Cd3MnS3Se in P4/mmm was studied in PET-OMat-S (machine-learned potential) (remark: not the ground state), where its VRH shear modulus G equals 33.84 GPa, its E_VRH equals 87.65 GPa, its C11 equals 118.7 GPa, its C12 equals 47.92 GPa, its C13 equals 46.67 GPa and its C33 equals 121.3 GPa.

Y3Ni2Ag3 in P-62m (-2% biaxial strain in the (0001) plane) was studied in MS1 (remark: doubtful: the average over energy may be far from the value at the Fermi level itself, and can even change the other way), where its DOS near EF (about ±0.2 eV) equals 0.674 states/eV per atom.

YZnSbO in P4/nmm was studied in GGA-PBEsol, where its calculated lowest direct bandgap equals 0.522 eV.

Within GGA-PBEsol, MgCd2Te3 in Cm (Imm2 order) is found to have a volume per atom of 33.7 A^3/atom.

Rb2TlBr3 in Immm was studied in mBEEF, where its CBM effective mass equals 0.66 m₀.

Mg2MoO4 in C2/c was studied in PBEsol+DMFT, where its max. long-lived d moment (PM state) equals 1.775 μB and its largest instantaneous d-electron local moment equals 2.122 μB.

Pb2SiO4 in Pnma (at 5 GPa) was studied in r²SCAN, where its calculated lowest direct bandgap equals 3.568 eV.

LuAu2O4 in I41/a was studied in MACE-MPA-0 (machine-learned potential), where its bulk modulus B0 equals 153 GPa.

Within GGA-PBEsol, Al5PSb4 in I-4 (at 4.5 GPa) is found to have a calculated bandgap of 0.99 eV.

Within HSE, LiGeBiSe3 in Cm is found to have an E − E(P3m1 order, 33% unlike pairs) of 8.171 meV atom⁻¹.

Within GGA-PBEsol, TiV2NiSi2 in R-3m (-4.5% biaxial strain in the (0001) plane) (remark: doubtful: the average over energy may be far from the value at the Fermi level itself, and can even change the other way) is found to have a DOS near EF (about ±0.2 eV) of 1.007 states/eV per atom.

perovskite SrVO3 was studied in revTPSS, where its DOS near EF (about ±0.2 eV) equals 0.331 states/eV per atom.

MgZnSe2 in R3m (+2.4% biaxial strain in the (10-10) plane, other dimensions held) was studied in r²SCAN, where its hole eff. mass (directional harmonic avg.) equals 0.415 m₀, its strain-induced change in total energy equals 11.05 meV atom⁻¹ and its average in-plane stress (tensile positive) equals 2.865 GPa.

Within GGA-PBEsol, IrCo2Ni2 in C2/m is found to have a formation energy of 0.04 eV per atom.

WSi7C8 in P3m1 was studied in TPSS, where its DOS near EF (about ±0.4 eV) equals 0.121 states/eV per atom.

FeIrPdMn in I-4m2 was studied in PBEsol+DMFT, where its calculated bandgap equals 0.00 eV.

Cs2TlCl5 in I4mm was studied in B3PW91, where its calculated lowest direct bandgap equals 4.029 eV and its median optical excitation energy equals 10.96 eV.

Sc3TiO in Pm-3m was studied in r2SCAN+SOC (remark: not the ground state), where its magnetic moment per atom equals 0.65 Bohr magnetons per atom.

Within GGA-PBEsol, Hf6Zn4CdSi in Cmmm is found to have a Debye temperature from elastic constants of 251.3 K.

Within PET-OMAD-S (machine-learned potential), MgCdS2 in P3m1 (+2% biaxial strain in the (10-10) plane) is found to have a strain-induced change in total energy of 4.408 meV atom⁻¹ and an average in-plane stress (tensile positive) of 1.512 GPa.

Nb3W2 in C2/m was studied in HSE, where its DOS near EF (about ±0.2 eV) equals 0.618 states/eV per atom.

Within r²SCAN, La2Mn2Al2C in C2/m is found to have a magnetic moment per atom of 0.83 Bohr magnetons per atom.

Within GGA-PBEsol, K2LiAg3V2O8 in P-4 (-1% biaxial strain in the (001) plane) is found to have a strain-induced change in total energy of 0.405 meV atom⁻¹ and an average in-plane stress (tensile positive) of -0.450 GPa.

Within r²SCAN, CoIr3Ge2 in P-6m2 is found to have a lattice parameter a of 4.159 angstrom, a cell length c of 5.490 angstrom, a crystallographic density Dx of 15.77 g/cm^3, a mean nearest-neighbor separation of 2.481 angstrom, a minimum first-shell distance around Ge of 2.401 angstrom and a d_max from Ge to its first coordination shell of 2.401 angstrom.